Computed values

r2SCAN meta-GGA gives the (100) A15 vanadium-gallium surface (V-terminated, with V<sub>2</sub>Ga beneath) an electron work function of 3.67 eV. r2SCAN meta-GGA gives the (331) spinel CuFeCr<sub>4</sub>S<sub>8</sub> surface (terminated by half a layer of S, with Cr, Fe, half a layer of S, 2 S, 2 Cr (out of 3 Cr) and 2 S beneath) an electron work function of 5.79 eV. r2SCAN meta-GGA predicts that the (11-20) MnFe<sub>3</sub>Si<sub>4</sub> surface (#146) (Si-terminated, with FeSi beneath) has an electron work function of 4.94 eV. r2SCAN meta-GGA gives the (101) surface of γ''-NbNi3 (I4/mmm) (ending in Ni over Ni and Nb) an electron work function of 4.56 eV. r2SCAN meta-GGA gives the (10-11) Sr<sub>6</sub>Nb<sub>7</sub>O<sub>21</sub> surface (#148) (NbO<sub>2</sub>-terminated, with SrO, NbO<sub>2</sub>, SrO, NbO<sub>2</sub> and SrO beneath) an electron work function of 3.51 eV. r2SCAN meta-GGA gives the (0001) TaMn<sub>2</sub> Laves phase surface (Ta-terminated, with Mn beneath) an electron work function of 4.43 eV. r2SCAN meta-GGA predicts that the (110) Ca<sub>2</sub>YAu<sub>3</sub> surface (#65) (terminated by half a layer of Au, with Ca, Au and Y beneath) has an electron work function of 3.16 eV. r2SCAN meta-GGA gives the (001) CaTaRh<sub>2</sub> surface (#123) (terminated by half a layer of Ca, with Rh beneath) an electron work function of 2.07 eV. r2SCAN meta-GGA predicts that the (010) NdRhSi<sub>2</sub> surface (#63) (terminated by half a layer of Nd, with Si beneath) has an electron work function of 2.75 eV. r2SCAN meta-GGA gives the (001) Co<sub>7</sub>Al<sub>12</sub> surface (#2) (Al-terminated, with Co beneath) an electron work function of 4.22 eV. r2SCAN meta-GGA gives the (001) Ta<sub>2</sub>Co<sub>2</sub>AlSb surface (#122) (terminated by half a layer of Co, with Ta<sub>2</sub>AlSb beneath) an electron work function of 3.61 eV. r2SCAN meta-GGA gives the (0001) MgZn2-type TbTc<sub>2</sub> surface (Tc-terminated, with Tb beneath) an electron work function of 3.16 eV. r2SCAN meta-GGA gives the (010) surface of V12CrSi3 (Pmmm) (ending in 2 V over V4CrSi) an electron work function of 3.64 eV. r2SCAN meta-GGA predicts that the (110) Pt<sub>3</sub>Ge surface (#140) (terminated by half a layer of Pt, with Pt beneath) has an electron work function of 5.43 eV. r2SCAN meta-GGA gives the (110) A15 triniobium aluminide surface (#223) (terminated by half a layer of Nb, with Nb and Al beneath) an electron work function of 4.00 eV. r2SCAN meta-GGA predicts that the (010) La<sub>3</sub>Cu<sub>2</sub>Al<sub>3</sub> surface (#63) (La-terminated, with 2 La beneath) has an electron work function of 2.60 eV. r2SCAN meta-GGA gives the (001) Sr<sub>3</sub>CaCu<sub>4</sub>O<sub>8</sub> surface (#47) (CuO-terminated, with SrO, CuO and CaO beneath) an electron work function of 5.91 eV. r2SCAN meta-GGA gives the (11-20) Ti<sub>6</sub>Si<sub>2</sub>B surface (#189) (Ti-terminated, with 2 Ti beneath) an electron work function of 3.89 eV. r2SCAN meta-GGA predicts that the (101) La<sub>4</sub>Sn<sub>2</sub>O surface (#139) (La-terminated, with Sn beneath) has an electron work function of 2.54 eV. r2SCAN meta-GGA gives the (100) La<sub>4</sub>Pd<sub>3</sub>Si surface (#25) (terminated by half a layer of La<sub>2</sub>Pd<sub>2</sub>, with La<sub>2</sub>PdSi beneath) an electron work function of 2.70 eV. r2SCAN meta-GGA predicts that the (10-10) AuNbS<sub>2</sub> surface (#187) (AuS<sub>2</sub>-terminated, with Nb beneath) has an electron work function of 5.98 eV. r2SCAN meta-GGA predicts that the (100) LiRhIn<sub>2</sub> surface (#225) (terminated by 2 In, with LiRh beneath) has an electron work function of 4.10 eV. r2SCAN meta-GGA gives the (11-21) ScRhGe surface (#189) (RhGe-terminated, with Sc beneath) an electron work function of 4.39 eV. r2SCAN meta-GGA predicts that the Co₂PrP₂(001) surface (I4/mmm, tetragonal) (top layer Pr, then P) has an electron work function of 3.03 eV. r2SCAN meta-GGA predicts that the (001) MnRhAs<sub>2</sub> surface (#26) (MnRh-terminated, with As beneath) has an electron work function of 4.31 eV. r2SCAN meta-GGA predicts that the (100) Ca<sub>7</sub>Ni<sub>4</sub>Sn<sub>13</sub> surface (#83) (terminated by half a layer of Ca, with Ca and Sn beneath) has an electron work function of 3.09 eV. r2SCAN meta-GGA gives the (110) Sc<sub>8</sub>C<sub>2</sub>N<sub>3</sub> surface (#12) (terminated by 2 Sc, with CN beneath) an electron work function of 3.16 eV. r2SCAN meta-GGA gives the (101) surface of SrGa4 (I4/mmm) (ending in Ga over Ga and Ga) an electron work function of 4.48 eV. r2SCAN meta-GGA predicts that the (110) surface of Mg2CoIr5B2 (P4/mbm) (ending in half a plane of Co over MgIr2) has an electron work function of 4.51 eV. r2SCAN meta-GGA predicts that the (001) surface of Nb7P4 (C2/m) (ending in Nb over Nb and P) has an electron work function of 3.42 eV. r2SCAN+rVV10 gives the (001) AgCuPSe<sub>4</sub> surface (#82) (terminated by half a layer of AgCu, with 2 Se beneath) an electron work function of 5.66 eV. r2SCAN meta-GGA predicts that the (100) RhAuIn<sub>4</sub> surface (#123) (terminated by half a layer of AuIn<sub>2</sub>, with RhIn<sub>2</sub> beneath) has an electron work function of 4.17 eV.